Simulation summary

With r2SCAN, we obtain for Mg12AuIn3 (P4/mmm) a density of states at the Fermi level with spin-orbit coupling of 0.35 per eV per atom.
Calculations on CaHf4S8 (R-3m) with r2SCAN yield a partial DOS of Ca 3d states at EF per eV and Ca atom of 0.16, a partial DOS of Hf 5d states at EF per eV and Hf atom of 0.73 and a partial DOS of S 3p states at EF per eV and S atom of 0.088.
Calculations on CsNa2TlF6 (R3) with r2SCAN yield a number of 5p electrons per cesium atom in filled states of 5.9, an occupied Cs 5p band centre relative to the VBM of -4.27 eV, a number of 6s electrons per thallium atom in filled states of 0.7, an occupied Tl 6s band centre relative to the VBM of -4.10 eV, a number of 6p electrons per thallium atom in filled states of 0.5 and an occupied Tl 6p band centre relative to the VBM of -1.96 eV.
Calculations on ScCoPtAl (F-43m) with r2SCAN yield a bare plasma frequency ωpl of 4.11 eV, an RMS Fermi velocity of 5.82 ×10⁵ m/s and a ρλ of 17.8 ×10⁻¹⁶ Ω m².